Computed values

Task: estimate the PBEsol result for TaTiSi4 [Amm2] ((001) plane strained biaxially by -0.75%).
Answer: cell volume per atom 14.1 Å^3/atom

Q: What does PET-OMAD-S (machine-learned potential) give for S3MoO12 [R-3]?
A: The incompressibility is 86 GPa.

Task: estimate the PBEsol result for NaAsS2 [R-3m] (P = 4.5 GPa).
Answer: modulus of rigidity (Hill average) 41.99 GPa, Young's modulus E in the Hill approximation 105.8 GPa, C11 144.7 GPa, C12 38.93 GPa and C13 48.19 GPa

Q: What does PBEsol give for V2SeS [Pmmn] (+1.6% biaxial (010) strain at constant perpendicular cell length)?
A: The average nearest-neighbor distance is 2.361 Å, the shortest S–X distance (X in the first shell) is 2.292 Å and the longest S bond length in the first coordination shell is 2.332 Å.

Q: What does HSE06@PBE give for YGaAl2N4 [P-42m] (+1% uniaxial strain along [001])?
A: The calculated smallest valence-to-conduction band gap at the same k-point is 3.783 eV.

Q: What does MACE-MPA-0 (machine-learned potential) give for CsCl-type ScMg (remark: without LO-TO splitting)?
A: The maximum zone-center phonon frequency (no LO-TO splitting) is 253 1/cm.

Q: What does PBE give for Sc3InN4 [Pm-3m] (-0.8% biaxial strain in the (001) plane) (remark: doubtful)?
A: The low-frequency dielectric constant is 68.8.

Q: What does PBEsol give for SnSi7C8 [Pm] ((001) plane strained biaxially by +1.5%)?
A: The calculated E_gap is 1.59 eV.